Compound  Space group  System  Functional  Remark  ²⁷Al principal hyperfine constant Aii (smallest in magnitude) [MHz]  Intermediate-magnitude principal value of the ²⁷Al hyperfine tensor [MHz]  Largest-magnitude principal component of A(²⁷Al) [MHz]
2H-aluminum nitride  -  substitutional Zr on the Al site, charge 0, spin 1/2, about Cs symmetry, nucleus: Al with 4 N at 1.85 to 1.90 Å, 3.25 Å from the atom with the most spin, mean of 2 alike  HSE06  the isotropic part lacks core polarization  4.05  5.11  6.77
α-Al2O3  R-3c  C on O's site next to C on O's site, charge 0, spin 1, about C1 symmetry, nucleus: Al with 5 O at 1.86 to 2.02 Å and 1 C at 2.05 Å, 2.95 Å from the atom with the most spin  HSE06  the isotropic part lacks core polarization  87.0  87.5  106